Computed values

ωB97M-V on a saddle from the learned potential OrbMol-v2 predicts that the gas-phase formation of WO(CH3)2Cl2 and Al(CH3)2Cl from WO(CH3)Cl3 and Al(CH3)3 via ligand exchange (remark: not checked against measurements; DFT didn't confirm this saddle) has a transition-state electronic energy relative to the separated reactants (singlet path, step 1 of 2) of -36.4 kJ/mol. RPBE//rev-vdW-DF2 predicts that the reaction N2H4* → 2 NH2* on Ru(0001) precovered with 5.9 Cl per nm² (1.02 nm² cell) (remark: any barrier to entering the layer is left out) has an energy of the transition state relative to the gas-phase reactant of -0.35 eV. DD-PBE0 on HSE06 geometries predicts that P on Si's site next to Ti on Hf's site in HfSiO4 [I41/amd] (charge -2, spin 1/2, about C1 symmetry) has a net spin on all the Hf atoms of 0.01 electrons, a net spin on all the O atoms of 0.07 electrons, a net spin on all the P atoms of 0.00 electrons, a net spin on all the Si atoms of 0.00 electrons and a net spin on all the Ti atoms of 0.92 electrons. r2SCAN+rVV10 on r2SCAN geometries gives an Ir atom inserted into amorphous Al2SiO5 (total charge 0, sample mean over the set of cells) (remark: not checked against measurements; a learned potential made the glass) a barrier to migrate 10 Å from its lowest site of 2.27 eV. harmonic transition-state theory on r2SCAN+rVV10//rev-vdW-DF2 gives the dissociation of adsorbed Ni(CH2CHCH2)2 into adsorbed Ni(CH2CHCH2)(CH2CCH2) and adsorbed H on the Si-terminated (111) surface of NiSi2 precovered with 7.8 H per nm² (1.15 nm² of surface per periodic cell) (remark: the same calculation in rev-vdW-DF2 missed its lab check on clean surfaces' barriers; the layer rearranges into a higher form than its reference, and a lower one may exist; the barrier may be too low, as DFT didn't follow the whole path; may be too fast, as any rise to the separated fragments isn't counted) a log10 of the forward rate constant in s⁻¹ (200 °C) of -1.1, a log10 of the forward rate constant in s⁻¹ (300 °C) of 1.5, a log10 of the forward rate constant in s⁻¹ (400 °C) of 3.3 and a log10 of the reaction probability per collision from the gas (300 °C, if the layer doesn't block it) of -4.0. DFT (r2SCAN) predicts that Sn impurity in tetragonal IrO2 [No. 136] (Δμ_i ≤ 0 and vacancy E_f ≥ 0 as the only bounds on the rich limits, no limits from other compounds) (remark: this method missed its lab check; this route is in doubt) has an equilibrium activation energy of diffusion by Ir vacancies, from its most stable site (Ir-rich) of 8.80 eV and an equilibrium activation energy of diffusion by Ir vacancies, from its most stable site (O-rich) of 5.95 eV. r2SCAN-D4/SMD//B3LYP-D4 predicts that SiH2F(SiH3) + NH2OH → SiH2F(ONH2) + SiH4 (in water) (in pure water, 1 M undissociated molecules, continuum solvation only) (remark: checked against only a few measurements) has a Gibbs energy of reaction at 25 °C of -101.4 kJ/mol. HSE06 on r2SCAN geometries predicts that a Ga atom (bonded to 5 O; 2.98 Å from the defect) at interstitial H (charge -1; as H on metal; nearest metals Ga at 1.6 Å, Zn at 1.8 Å, Ga at 2.8 Å, Ga at 2.9 Å and Ga at 3.0 Å) in amorphous In-Ga-Zn oxide (In:Ga:Zn = 1:4:1) (remark: such values missed their lab check; a learned potential made the glass; usually not the lowest form at this charge) has a quadrupole coupling C_Q of ⁷¹Ga of -9.1 MHz. harmonic transition-state theory on RPBE//rev-vdW-DF2 gives the reaction CoCl2* → CoCl* + Cl* on Al/Co-terminated CoAl(110) precovered with 14.3 Al per nm² (0.91 nm² cell) (remark: an adsorbed state may be short-lived; it may split as it lands) a log10 of the forward rate constant in s⁻¹ (200 °C) of 10.3, a log10 of the forward rate constant in s⁻¹ (300 °C) of 10.7 and a log10 of the forward rate constant in s⁻¹ (400 °C) of 11.0. r2SCAN on r2SCAN+rVV10 geometries predicts that a surface Co atom (bonded to 9 Co, and to Al of the adsorbate; level with the adsorbate-free surface's top heavy atom; one of 3 alike) beside the adsorbed product of the step AlMe* → Al* + Me* (earlier: AlMe3 monomer dissociates at its bond to Me, then the fragment gives Me to the face) on Co(0001) (clean surface) (1.19 nm⁻² coverage) (remark: the product may have lower forms) has a Bader charge of Co (ground state) of -0.47 e, a Bader charge of Co (with the core hole, counting its charge) of -0.45 e, a local spin moment of Co (ground state) of 1.64 μB, a local spin moment of Co (with the core hole) of 0.39 μB and a range of the initial-state Co 2p3/2 shifts over the like atoms (highest less lowest) of 0.05 eV. HISS predicts that a near-interfacial N-DB (backed by 2 Si, F added) in the Si3N4/Si(001) stack (1.4 Å into the a-Si3N4 from interface 2) (remark: one site in one model; shallow levels aren't counted; a lower structure may be missing) has a stable charge across the gap of Si of 0.00 e. DFT (r2SCAN) predicts that O interstitial in amorphous In2O3 (where, in charge state 0, a peroxide bond joins an O with 2.15 and 2.40 Å bonds to In and an O with 2.20, 2.23 and 2.26 Å bonds to In) (remark: a learned potential made the glass; not checked against measurements, and a related check on crystals missed; a single hole may be bound too weakly; one site in one model; a lower form of another sort isn't counted; the holes would rather be in the valence band) has a transition level below conduction band (-1/-2) of 1.10 eV and a transition level above valence band (-1/-2) of -0.15 eV. harmonic transition-state theory on rev-vdW-DF2 predicts that the elementary step *CH3CH2OH → *CH3CH2O + *H on Ir(111) in the presence of 1.9 adsorbed MeCp per nm² (1.61 nm² of surface per periodic cell) (remark: this method missed its lab check on clean surfaces' barriers) has a log10 of the forward rate constant in s⁻¹ (200 °C) of 7.5, a log10 of the forward rate constant in s⁻¹ (300 °C) of 8.3, a log10 of the forward rate constant in s⁻¹ (400 °C) of 8.9 and a log10 of the backward rate constant in s⁻¹ (300 °C, per site at unit coverages) of 8.6. LDA on rescaled PBEsol geometries predicts that the [010]-oriented step edge on the (100) face of cubic W [No. 229] (vicinal model: unreconstructed (901), single-height steps, terrace width = 14.2 Å) (remark: the same calculation in r2SCAN+rVV10 missed its lab check; not converged with the slab's thickness or the k-mesh; the unreconstructed terrace may be unstable against steps) has a step formation energy per period of -46 meV and a step formation energy per length of -14.5 meV/Å. DFT (r2SCAN) gives an O atom (neighbours Ga at 1.80 Å (which has 4 O), Ga at 1.98 Å (5 O), In at 2.19 Å (4 O); 2.37 Å from the defect) at an O vacancy with one H 2.8 Å away (charge 0; as H on metal; the missing O was bonded to 1 In and 2 Ga; the metals nearest to the vacant site are Ga at 2.1 Å, In at 2.2 Å, Ga at 2.6 Å, In at 2.8 Å and Ga at 3.2 Å) in amorphous ternary oxide containing indium and gallium in a mole ratio of 1 to 5 (remark: a learned potential made the glass; this form is never the stable one in HSE06) a net s spin on the atom (in its PAW sphere) of 0.004 electrons and a net p spin on the atom (in its PAW sphere) of 0.060 electrons. HISS predicts that the V_O + 2H defect close to the SiO2/GaN(1-100) interface (0.7 Å into the a-SiO2 from interface 1) (remark: one site in one model; shallow levels aren't counted; the passivant doesn't stay bonded at the defect; includes a wider rearrangement of the stack) has a stable charge with the Fermi level at the VBM of GaN of 4 e and a stable charge with the Fermi level at the CBM of GaN of 0.00 e. PBEsol on HSE06 geometries predicts that a beryllium–tin defect pair (Be_Ga–Sn_Ga) in beta-Ga2O3 [No. 12] (charge +1, spin 1/2, on the Ga site with 4 O at a mean 1.84 Å and the Ga site with 6 O at a mean 2.00 Å, about Cs symmetry, nucleus: Ga with 4 O at 1.83 to 1.88 Å, 4.39 Å from the atom with the most spin) (remark: the isotropic part lacks core polarization) has an isotropic ⁶⁹Ga hyperfine coupling a of -3.71 MHz and an axial ⁶⁹Ga hyperfine coupling b (A∥ = a + 2b) of 0.18 MHz. optB88-vdW//rev-vdW-DF2 gives the surface reaction TaF5* + H* ⟶ TaF4* + HF* over Si-terminated TaSi2(10-12) with 13.8 nm⁻² of preadsorbed H (1.53 nm² of surface per periodic cell) (remark: the same calculation in rev-vdW-DF2 missed its lab check on clean surfaces' barriers; the surface itself rearranges; the barrier may be too high, as the path starts above the reactants' lowest state; the layer rearranges into a higher form than its reference, and a lower one may exist; the barrier may be too low, as DFT didn't follow the whole path; DFT didn't follow the whole path) an activation barrier from the separately adsorbed reactants of 2.13 eV. ωB97M-V/SMD//B3LYP-D4 gives intermediate, In-As cleavage in In(OH)2(H2O)-AsH2 by H2O (aq), cluster model of InAs (6 further explicit waters, in pure water, hydrolysis; at this point: with the bond whole and no new group other than water on the metal) a In-As Wiberg bond order (bond to the leaving group) of 0.47, an intrinsic atomic orbital charge on the central In of 1.46 e and an intrinsic atomic orbital charge on the leaving As of 0.29 e. DD-PBE0 on HSE06 geometries gives a platinum-on-magnesium substitution in B1 MgO (charge +1, spin 1/2, about D4h symmetry, nucleus: Mg with 6 O at 2.07 to 2.15 Å, 3.01 Å from the atom with the most spin, mean of 8 alike) a quadrupole coupling eQVzz/h of ²⁵Mg of 2.30 MHz and a net spin on the atom (in its Voronoi cell) of -0.002 electrons. r2SCAN+rVV10 predicts that the band of the symmetric N-H stretch of weakly hydrogen-bonded NH2 bonded to Si (2 modes per cell) at the reacting site after the step N-H* + Mo(NtBu)2(NMe2)2 → N-Mo(NtBu)2(NMe2)* + HNMe2 on β-Si3N4(0001) with 6.0 NH2 and 6.0 NH per nm² (1.5 nm² cell) (remark: the product may have lower forms) has a mean length of the stretching bonds of 1.013 Å, a Cartesian force constant between the bond's two atoms (along the bond) of 41.1 eV/Å² and a hydrogen-bond length from H to N of 2.45 Å. r2SCAN with half a core hole gives an O atom (neighbours Ga at 1.84 Å (which has 4 O), Ga at 1.85 Å (4 O), Zn at 1.93 Å (4 O); 3.76 Å from the defect) at an O vacancy (charge +2; the missing O was bonded to 2 Ga and 1 Zn; nearest metals Ga at 1.9 Å, Zn at 2.0 Å, Ga at 2.7 Å, Ga at 3.3 Å and Zn at 3.4 Å) in amorphous Ga-Zn oxide (Ga:Zn = 1:1) (1 eV broadening, energy scale calibrated to ZnO's measured peak) (remark: such values missed their lab check; a learned potential made the glass) an onset of the O K-edge absorption (where the cross-section reaches 0.25 Mb) of 533.08 eV, a centroid of the O K-edge absorption (over 528 to 548 eV) of 539.15 eV, a peak energy of the O K-edge absorption (1st of 2 peaks) of 537.3 eV and a peak energy of the O K-edge absorption (2nd of 2 peaks) of 544.9 eV. PBEsol ΔSCF on r2SCAN geometries gives an aluminum–fluorine defect pair (Al_Sc–F_O) in cubic Sc2O3 [No. 206] (charge +1, on the Sc site with 6 O at 2.12 Å, atom: F with 3 Sc at 2.16 to 2.27 Å, 1 Al at 2.29 Å and 5 O at 2.60 to 2.75 Å, part of the defect) (remark: such values missed their lab check, which had only other elements) a core-level F 1s binding-energy shift (relative to F on O's site at charge +1) of -0.27 eV. ωB97M-V//ωB97X-D3(BJ) gives the gas-phase dissociation MgH(NEt2)⁻ → MgH⁻ + NEt2 (remark: not checked against measurements; the ion is at best metastable) a dissociation energy at 0 K of 2.22 eV.